Computed values

According to r2SCAN-D4/SMD//B3LYP-D4, the hydrolysis of the Si–H bond of the silicon cluster model Si(SiH3)3-H in water (cluster-continuum, 1 added explicit waters, pure H2O, direct pathway without adduct intermediate) (remark: this method missed its lab check) has a reactant-complex free energy at 25 °C, referenced to the free reactants of 20.1 kJ mol⁻¹, an activation free energy ΔG‡ for Si–H scission with Si–O bond formation and 2 H transfers at 25 °C (referenced to infinitely separated reactants) of 154.4 kJ mol⁻¹ and a free energy of the product complex with respect to the isolated reactants at 25 °C of -23.6 kJ mol⁻¹.

At the DLPNO-CCSD(T)/CBS//B3LYP-D4 plus ωB97M-V/SMD solvation level, F⁻-induced Si–O bond scission of Si(OH)3-OH in water (associative pathway, 4 additional explicit waters, etchant concentration 1 mol/L) (remark: this method missed its lab check) shows a reactant-complex free energy at 25 °C, referenced to the free reactants of 8.8 kJ mol⁻¹, a G_rel of the 1st TS (forming Si–F bond, 25 °C, zero at separated reactants) of 35.6 kJ mol⁻¹, a relative Gibbs energy of the intermediate adduct (25 °C, separated reactants taken as zero) of 23.1 kJ mol⁻¹, a ΔG(separated reactants → TS2) for Si–O bond cleavage with transfer of hydrogen at 25 °C of 74.4 kJ mol⁻¹ and a free energy of the product complex with respect to the isolated reactants at 25 °C of 22.8 kJ mol⁻¹.

According to LC-ωPBE-D3(BJ)/SMD//B3LYP-D4, the aqueous-phase hydrolysis of the Si-O linkage by water in the SiF3-OSi(OH)3 cluster representing SiO2 (A-type (associative) path, +1 explicit H2O, neat water) (remark: this method missed its lab check) has a reactant-complex free energy at 25 °C, referenced to the free reactants of 9.8 kJ mol⁻¹, a G_rel of the 1st TS (forming Si–O bond, 25 °C, zero at separated reactants) of 24.4 kJ mol⁻¹, a Gibbs free energy of the first intermediate (adduct) relative to the separated reactants at 25 °C of 14.9 kJ mol⁻¹, a Gibbs energy ΔG of transition state 2 (transfer of hydrogen) relative to the infinitely separated reactants at 25 °C of 28.5 kJ mol⁻¹, a ΔG of the second intermediate vs. separated reactants (adduct, 25 °C) of 23.8 kJ mol⁻¹ and a Gibbs free energy of the third intermediate (adduct) relative to the separated reactants at 25 °C of 29.1 kJ mol⁻¹.

According to DLPNO-CCSD(T)/CBS//B3LYP-D4 plus ωB97M-V/SMD solvation, the aqueous cleavage of the Si-C bond of Si(OH)3-CH3 (a cluster model of a low-k organosilicate) by HF2⁻ (4 further explicit waters, etchant at 1 mol/L, associative path) (remark: this method missed its lab check) has a reactant-complex free energy at 25 °C, referenced to the free reactants of 13.5 kJ mol⁻¹, a G_rel of the 1st TS (forming Si–F bond, 25 °C, zero at separated reactants) of 71.9 kJ mol⁻¹, a relative Gibbs energy of the intermediate adduct (25 °C, separated reactants taken as zero) of 48.1 kJ mol⁻¹, a G(TS2) − ΣG(isolated reactants) for Si–C bond breaking with H transfer at 25 °C of 159.6 kJ mol⁻¹ and a free energy of the product complex with respect to the isolated reactants at 25 °C of -95.8 kJ mol⁻¹.